Simulation summary

| Compound | Space group | System | Theory | Remark | Defect formation enthalpy ΔH_f [eV] |
|---|---|---|---|---|---|
| Ga5AlAs2Sb4 | Pm, no. 6 | V_Ga^0 defect (site 1 of 5), 24 atoms per supercell, pure elements as reference | DFT-r2SCAN | doubtful | 2.39 |
| Ca2ZrPd9 | P4/mmm, no. 123 | Zr_i^0 defect, 24 atoms per supercell, pure elements as reference | DFT-HSE06 | doubtful: it includes the strain energy of another functional's geometry | 1.81 |
| SrTaNO2 | Pm, no. 6 | V_O^0 defect (site 2 of 6), 30 atoms per supercell, pure elements as reference | DFT-PBEsol | - | 6.03 |
| La6Sn2Te3S | P-1 | neutral La vacancy (next to 3 Sn and 3 Te), 36-atom cell, from the pure elements | DFT-PBEsol | - | 3.73 |
| TaNbW2Se8 | P3m1 | neutral Se vacancy (site 1 of 8), 36-atom cell, from the pure elements | rVV10 | - | 2.34 |
| Ga3P2As | P63mc, no. 186 | V_As^0 defect, 36 atoms per supercell, pure elements as reference | mBEEF | doubtful: it includes the strain energy of another functional's geometry | 3.49 |
| BaGa2Ge2 | Cmcm | neutral Ba vacancy, 30-atom cell, from the pure elements | DFT-PBEsol | - | 3.06 |
| La3Au2Cu4 | C2/m | neutral Au vacancy, 27-atom cell, from the pure elements | DFT-HSE06 | doubtful: it includes the strain energy of another functional's geometry | 1.83 |